Simulation summary

[optB88-vdW] TaMoSe4 (C2/m), sheet, 1 layer: DOS within ~0.2 eV of E_F = 0.612 states/eV per atom
[DFT-r2SCAN] SnGe2SeTe2 (P3m1): m_e* = 0.23 m_e
[rev-vdW-DF2] PdPtTe2 (R3m), neutral Pd interstitial, 28-atom cell, from the pure elements: formation energy = 0.00 eV
[DFT-r2SCAN] ZnHgSTe (P3m1), neutral Te vacancy, 36-atom cell: average outward displacement of the defect's nearest neighbors = -0.415 Å, maximum host-atom displacement = 2.747 Å
[DFT-PBE] Ga4AlAs4Sb (Imm2): heat of formation = -0.32 eV atom⁻¹
[DFT-PBEsol] CdAl2S4 (I41/amd), P substituting for S, 1 in 16: substitutional energy = 2.59 eV
[MACE-MPA-0 (machine-learned potential)] Co3Pd (Pmmm): volume per atom = 12.2 A^3/atom
[DFT-PBEsol] CdZnSeTe (R3m), (11-20) surface, 6.5 Å film: EA = 3.89 eV